Compound & Space group & System & Method & On-site force constant of Cu (softest direction) [eV/Å²] & On-site force constant of Cu (intermediate direction) [eV/Å²] & On-site force constant of Cu (stiffest direction) [eV/Å²] \\
\hline
alpha-Al2O3 & R-3c & interstitial Cu, charge +2, 1 unpaired electron & HSE06 & 16.3 & 21.3 & 30.7 \\